Within r²SCAN + SOC, YAgSn₂S₄ (P2/m) is found to have a hole-band spin splitting of 0.00 meV, a spin-splitting parameter α of the valence band of 0.00 eV Å, a spin splitting ΔCB of 0.00 meV and a linear spin-splitting coefficient of the conduction band of 0.00 eV Å. TlNb(PO₄)₂ (C2/m) was studied in r²SCAN, where its ΔE(VB1–VB2) equals 0.14 eV. Within r²SCAN+rVV10, PtN2Se2 (C2/m) is found to have a NN N–N separation of 1.09 angstrom and a minimum Pt–Se interatomic distance of 2.51 angstrom. Within r²SCAN+U, CuPd3O6 (P1) is found to have a local magnetic moment on Cu of 0.64 μB.